## ScCu4As2 (space group P42/mnm)
HSE06 hybrid DFT results
density of states within about 0.4 eV of the Fermi level: 0.224 states/eV per atom

## Ta₇Mo (space group R3̄m), ε_[11̄00] = +3.6%, uniaxial
r2SCAN meta-GGA results
lattice constant a: 4.746 Å
lattice constant c: 22.64 Å
density: 15.78 g/cm³
mean distance to the nearest neighbour: 2.795 Å
shortest distance from Mo to its first shell of neighbours: 2.765 Å
longest distance from Mo to its first shell of neighbours: 2.933 Å

## ScHfFeGe2 (space group C2/m)
r2SCAN meta-GGA results
bulk modulus: 141 GPa

## Cd₂Hg₂Se₃S (space group Pm)
GGA-PBEsol results
shear modulus (Hill average): 14.79 GPa
Young's modulus (Hill average): 40.65 GPa
Poisson's ratio (Hill average): 0.374
longitudinal speed of sound in a polycrystal: 3.310 km/s
transverse speed of sound in a polycrystal: 1.486 km/s
elastic Debye temperature: 164.9 K

## MgTaRh₂ (space group Fm3̄m)
LAK results
volume: 16 Å³ per atom

## Ta₂CoNiSi₂ (space group R3̄m)
HSE06 hybrid DFT results
formation energy: 0.0 eV per atom

## C10H18Br2N4S2Sn (space group P-1), +2.4% uniaxial strain along [010]
optB88-vdW results
remark: doubtful: the cells may differ in a second way, such as a distortion that only some of them made, so their differences needn't come from the stated change
calculated smallest direct gap: 3.471 eV

## Ba3Sc2Bi4 (space group C2/m), +0.75% biaxial strain in the (100) plane
GGA-PBEsol results
energy relative to the unstrained cell: 0.589 meV/atom
mean in-plane stress, positive in tension: 0.395 GPa